Within vdW-DF2, Co2Al2Cu (space group #160) is found to have an average DOS within approximately ±0.2 eV of the Fermi level of 0.819 states/eV per atom, a spin polarization around the Fermi energy of -21.40 % and a maximum local spin moment of 0.911 μ_B. Within OFR2, Hf2Nb2CN (space group #156) is found to have an average DOS within approximately ±0.2 eV of the Fermi level of 0.626 states/eV per atom. Within MS-PBEl, Nb2CrB6 (space group #191) is found to have an average DOS within approximately ±0.2 eV of the Fermi level of 0.307 states/eV per atom, a spin polarization around the Fermi energy of 14.07 % and a maximum local spin moment of 2.088 μ_B. Within optB88-vdW, ScPtPdCu (space group #47) is found to have an average DOS within approximately ±0.2 eV of the Fermi level of 0.196 states/eV per atom and an average Fermi velocity of 4.290 10⁵ m/s. ZrMnSb (space group #129) was studied in N12, where its average DOS within approximately ±0.2 eV of the Fermi level equals 0.958 states/eV per atom. Ag3Pd3Sn2 (space group #160) (shear strain of +6.75% between the [0001] and [1-100] directions) was studied in r²SCAN, where its average DOS within approximately ±0.2 eV of the Fermi level equals 0.307 states/eV per atom, its strain energy equals 5.242 meV/atom and its shearing stress (τ) equals 1.456 GPa. Within LDA, PdSi (space group #194) (3 GPa) is found to have an average DOS within approximately ±0.2 eV of the Fermi level of 0.441 states/eV per atom, an average Fermi velocity of 7.343 10⁵ m/s and a H − H(Pnma) of 173.0 meV/atom. Mn2B (space group I4/mcm) (at 8 GPa) was studied in TASK, where its average DOS within approximately ±0.2 eV of the Fermi level equals 0.723 states/eV per atom. LuNb2Al4 (space group #139) was studied in HSE, where its average DOS within approximately ±0.2 eV of the Fermi level equals 0.300 states/eV per atom, its isotropic shear modulus μ (Hill approximation) equals 87.74 GPa, its Young's modulus (Voigt–Reuss–Hill average) equals 213.1 GPa, its C11 equals 216.0 GPa, its C12 equals 95.16 GPa and its C13 equals 61.18 GPa. Within r2SCAN+rVV10, Ta3Fe (space group #223) is found to have an average DOS within approximately ±0.2 eV of the Fermi level of 0.681 states/eV per atom. La2IrGe (space group P21/m) was studied in r2SCAN-L, where its average DOS within approximately ±0.2 eV of the Fermi level equals 0.873 states/eV per atom. CrCo4Ga3 (space group #123) was studied in r²SCAN, where its average DOS within approximately ±0.2 eV of the Fermi level equals 0.400 states/eV per atom, its spin polarization around the Fermi energy equals 54.78 %, its maximum local spin moment equals 1.794 μ_B and its m_L (most magnetic element) equals -0.004 μ_B.